Simulation summary

Calculations on tetragonal CuBS2 [P41212] with r2SCAN yield a mass density of 3.89 g/cc and an E_coh per atom of 4.34 eV per atom.

With r2SCAN+D4, we obtain for trigonal Li2TiN2 [P-3m1] a ΔHf of -1.28 eV per atom.

With r2SCAN, we obtain for a trigonal V3GaSi5(20-21) slab [P3121] a work function Φ of 4.54 eV.

With r2SCAN, we obtain for NbV3O10 [P21] a total magnetic moment per atom of 0.00 Bohr magnetons per atom.

With r2SCAN, we obtain for Ti2Os3Si [P-3m1] a total magnetic moment per atom of 0.00 Bohr magnetons per atom.

With r2SCAN, we obtain for tetragonal TaCrMnSi6 [I4mm] a maximum local magnetic moment of 1.50 Bohr magnetons, a saturation magnetization of 0.00 T, an absolute value of the spin polarization at EF of 0.00 % and an E(lowest non-FM order) − E(FM) of -7 meV per magnetic atom.

With r2SCAN, we obtain for cubic Pu4Ge3 [I-43d] an atomic volume of 24.3 Å³/atom.

With r2SCAN+rVV10, we obtain for a tetragonal KPb14MoS16(211) slab [I4/mmm] a surface energy of 0.48 J m⁻².

With r2SCAN+U, we obtain for orthorhombic InNbWO6 [Ima2] a mass density of 5.68 g/cc and an energy above the lowest-energy combination of other phases of 78 meV/atom.

With the study of doping limits (r2SCAN, against HSE06's band edges), we obtain for tetragonal NaMgP [P4/nmm] a p-type Fermi level limit above Ev of 0.29 eV, a depth of the n-type pinning level below the bottom of the conduction band of -0.05 eV and a larger of the n-type and p-type doping limits of 0.29 eV.

With r2SCAN, we obtain for orthorhombic KTa2Mo2Si8N16 [Amm2] a mass density of 4.84 g/cc, an energy above the lowest-energy combination of other phases of -3 meV/atom, an E_coh per atom of 6.08 eV per atom and an electronic density of states at the Fermi level N(EF) of 0.12 per eV per atom.

With r2SCAN+rVV10, we obtain for orthorhombic TbMgAlTe4 [Pnma] a mass density of 5.28 g/cc and an energy above the lowest-energy combination of other phases of 22 meV/atom.

Calculations on interstitial H in ZnBeTe2 [I-42d] with r2SCAN+rVV10, against HSE06's band edges yield a donor level below the CBM of 1.86 eV, an energy of the defect's acceptor level (E_VBM = 0) of 0.92 eV, a distance of the deepest charge transition level from the closer band edge of 0.92 eV and a defect formation energy of interstitial hydrogen in the +1 charge state for EF at the top of the valence band of 1.36 eV.

Calculations on tetragonal ordered BeGe0.5Si0.5As2 [I-4] with HSE06 with spin-orbit coupling yield a minimum direct gap minus fundamental gap from HSE06 with spin-orbit coupling of 0.45 eV and a spin–orbit lowering of the HSE06 gap Eg of 0.11 eV.

With r2SCAN, we obtain for an orthorhombic magnesium sulphide(001) slab [Pnma] a surface energy of 0.50 J m⁻².

With r2SCAN, we obtain for an orthorhombic Ti3Ge(131) slab [Cmcm] a work function Φ of 4.11 eV.

With r2SCAN, we obtain for tetragonal KB5C [P4/nmm] an atomic volume of 10.0 Å³/atom.

With r2SCAN+rVV10, we obtain for a monoclinic Cs6Sb2Se7(10-1) slab [P21] a CBM depth below vacuum (semi-local functional) of 2.65 eV and a semi-local DFT ionization potential (IP) of 4.18 eV.

Calculations on triclinic Zr13N15 [P-1] with r2SCAN yield a computed energy band gap of 0.00 eV.

With vdW-DF-cx, we obtain for Ba2CuP2 [C2/m] a total magnetic moment per atom of 0.00 Bohr magnetons per atom.

Calculations on orthorhombic Y6Ge5Te [Cmcm] with r2SCAN yield an average surface energy of the equilibrium crystal shape of 0.41 J m⁻², a fraction of the Wulff shape covered by the predominant {hkl} family of 69 %, an equilibrium crystal shape (ECS) flatness of 4.38, an elongation of the equilibrium crystal shape of 1.12, a degree of sphericity of the equilibrium crystal habit of 0.63 and a 5 nm particle formation energy of -0.956 eV per atom.

With r2SCAN+U, we obtain for W7PoO24 [P-1] (element: O) a surface V_O formation energy of -0.28 eV.

Calculations on rhombohedral BiSiTe3 [R-3] with the study of doping limits (r2SCAN+rVV10, against HSE06's band edges) yield a p-type Fermi level limit above Ev of -0.35 eV.

Calculations on MgAl28O42 [R3] with r2SCAN yield a mass density of 3.78 g/cc, an energy above the lowest-energy combination of other phases of 63 meV/atom and an E_coh per atom of 6.33 eV per atom.